Computed values

HSE06 ΔSCF predicts that an O atom (bonded to 2 Si at 1.63 to 1.64 Å with an angle of 149°; 2.0 Å from the defect's centre; at the Si/SiO2 interface at the channel's upper face) at a Si dangling bond (backed by two Si and one O) with added F (charge 0; 0.1 Å into the amorphous SiO2 from the Si/SiO2 interface at the channel's upper face) in a stack of HfO2/SiO2 on Si(001) (model 2) (remark: atoms' shifts narrowly missed their lab check; one small model of the interface) has a core-level O 1s binding-energy shift (relative to the mean line inside the amorphous SiO2 on the channel's upper face without the defect) of -1.03 eV. HSE predicts that a complex of Cu in an interstitial position and substitutional Ga on the Al site in alpha-aluminum oxide (charge 0, spin 1/2, about C3 symmetry, nucleus: Ga with 3 O at 1.91 to 1.92 Å and 1 Cu at 2.10 Å, part of the defect and with the most spin) (remark: this charge is never the stable one) has a quadrupole coupling eQVzz/h of ⁶⁹Ga of -51.7 MHz, a field-gradient asymmetry η of 0.00, a net spin on the atom (in its Voronoi cell) of 0.337 electrons, a net s spin on the atom (in its PAW sphere) of 0.279 electrons, a net p spin on the atom (in its PAW sphere) of 0.088 electrons and a net d spin on the atom (in its PAW sphere) of -0.003 electrons. harmonic transition-state theory on rev-vdW-DF2 predicts that H2* → 2 H* on Al/Ni-terminated NiAl(110) with 4.3 N(CH3)2 per nm² preadsorbed (0.94 nm² of surface per periodic cell) (remark: this method missed its lab check on clean surfaces' barriers; the barrier may be far too high, as the path may not begin at the reactant's lowest pose) has a log10 of the forward rate constant in s⁻¹ (200 °C) of 7.3, a log10 of the forward rate constant in s⁻¹ (300 °C) of 7.8, a log10 of the forward rate constant in s⁻¹ (400 °C) of 8.1 and a log10 of the backward rate constant in s⁻¹ (300 °C, per site at unit coverages) of 4.3. HSE06 (partly with r2SCAN force constants) + T-matrix gives substitutional Ta on the Al site in zinc-blende aluminum phosphide (space group F-43m) (neutral charge state, spin magnetic moment 2 μB) (remark: not checked against measurements; leaves out scattering by the defect's spin or reorientation) a lowest resonant phonon-scattering frequency (sharp or broad, from the scattering phase shifts) of 2.1 THz. HISS predicts that interstitial Si in diamond cubic Si (space group Fd-3m) (net spin 0 μB at charge +2 and 1 μB at charge +1) (remark: one charge is never the lowest (negative U); from an extrapolated curve; such values missed their lab check) has a relaxation energy (charge +1, from the geometry of charge +2) of 0.30 eV and a Huang Rhys factor (charge +1, from the geometry of charge +2) of 14. HSE gives Ga on Si's site next to interstitial C in 4H-SiC (space group P63mc) (in its lowest form at each charge) (remark: not checked against measurements) a transition level above the valence band top at a hydrostatic volume change of -1.5% (0/-1) of 2.021 eV, a transition level above the valence band top at a hydrostatic volume change of +1.5% (0/-1) of 2.013 eV, a transition level above the valence band top at -2% biaxial strain in the (001) plane (0/-1) of 1.858 eV, a transition level above the valence band top at +2% biaxial strain in the (001) plane (0/-1) of 1.963 eV, a transition level above the valence band top at -1% strain under uniaxial stress along [100] in the most favourable orientation (0/-1) of 1.949 eV and a transition level above the valence band top at +1% strain under uniaxial stress along [100] in the most favourable orientation (0/-1) of 2.016 eV. r2SCAN+rVV10 predicts that the reaction Sb2(g) → Sb2* (adsorption of a growth species) on clean AlAs(001) in its c(4×4)-β reconstruction (calculated in a cell of 1.28 square nanometers) (remark: a bond of the slab itself opens; includes a rearrangement of the surface) has a change in the cell's outward dipole (with the molecule adsorbed, from the slab before adsorption) of 0.09 e Å. rev-vdW-DF2 predicts that the band of the Si-O stretch of OH bonded to Si (mixed with the motion of the slab's own bonds; 2 modes per cell) at the reacting site before the step O-HfBr3* + H → O-HfBr2* + HBr (earlier: HfBr4 binds at O-H and loses Br as HBr) on α-cristobalite SiO2(101) slab bearing 4.9 single silanols (≡Si-OH) per square nanometer of surface (cell covering 1.6 square nanometres) (remark: not checked against measurements) has an infrared intensity (per cell, field normal to the surface) of 22 km/mol. LAK on r2SCAN geometries predicts that an O atom (neighbours Ga at 1.88 Å (which has 4 O), Ga at 1.90 Å (3 O), Ga at 1.91 Å (4 O); 1.79 Å from the defect) at an O vacancy (charge +1; the missing O was bonded to 3 Ga; nearest metals Ga at 2.1 Å, Ga at 2.5 Å, Ga at 2.6 Å, Zn at 2.7 Å and Ga at 3.5 Å) in amorphous oxide with a metal composition of In:Ga:Zn = 1:3:2 (remark: a learned potential made the glass; this form is never the stable one in HSE06) has a net s spin on the atom (in its PAW sphere) of 0.009 electrons and a net p spin on the atom (in its PAW sphere) of 0.060 electrons. rev-vdW-DF2//r2SCAN+rVV10 gives the etch step *OH + *OH → *O + H2O(g) (H2O forming from OH and a neighbouring OH; once the site has reacted with 2 HF) on pristine rutile SnO2(110) (computational cell spanning 1.29 nm² in the surface plane) (remark: not checked against measurements; sensitive to the slab's thickness; the initial surface may have a lower form) an activation barrier of 2.15 eV and a reverse barrier (from the adsorbed products) of 0.82 eV. LAK ΔSCF on r2SCAN geometries gives an O atom (neighbours In at 2.08 Å (which has 5 O), In at 2.18 Å (5 O), In at 2.27 Å (4 O), In at 2.35 Å (5 O); 2.91 Å from the defect) at an O vacancy holding two H (charge 0; as two H on metals; the missing O was bonded to 2 In and 1 Ga; nearest metals In at 1.8 Å, In at 2.1 Å, Ga at 2.9 Å, In at 3.2 Å and In at 3.5 Å) in amorphous In-Ga-Zn oxide (In:Ga:Zn = 10:1:1) (remark: not checked against measurements; a learned potential made the glass) a core-level O 1s binding-energy shift (relative to its element's mean in the defect-free film) of 0.03 eV. PBEsol + harmonic transition-state theory on rescaled r2SCAN geometries and vibrations predicts that migration of the Cl interstitial in V2AlC (vanadium aluminum carbide) (space group P6_3/mmc) (along the fastest axis, which lies in the (001) plane, Cl2 pressure of 1 bar, dilute-solution approximation, ignoring compound phases) (remark: not checked against measurements; one saddle of the network is mostly a move of host atoms, with an assumed prefactor) has a log10 of the permeability in atoms/(m s) (100 °C) of -45.5, a log10 of the permeability in atoms/(m s) (400 °C) of -17.5 and a log10 of the permeability in atoms/(m s) (800 °C) of -4.5.